DFT results

r2SCAN+SOC run on ordered Ag2ZnSn0.5Ge0.5S4 [No. 1] finished: mixing energy relative to Ag2ZnSnS4 and Ag2ZnGeS4 in the Pc structure = 2.223 meV per atom